First-principles data

When an O atom (neighbours Ga at 1.89 Å (which has 4 O), Ga at 1.91 Å (5 O), Zn at 2.04 Å (4 O), In at 2.42 Å (5 O)) in InGaZnO$_{4}$ in a low-density amorphous state at 5.24 g/cm³ (defect-free, quenched sample 2, 1 eV broadening, energy scale calibrated to ZnO's measured peak) is calculated with r2SCAN with a full core hole (remark: such values missed their lab check; a learned potential made the glass), the O K-edge absorption threshold (taken at a cross-section of 0.25 Mb) is 532.83 eV, the centroid energy of the O K-edge absorption spectrum between 528 and 548 eV is 538.44 eV, the position of the 1st of 2 absorption peaks at the O K edge is 534.8 eV and the O K-edge NEXAFS peak energy (2nd peak out of 2) is 541.8 eV.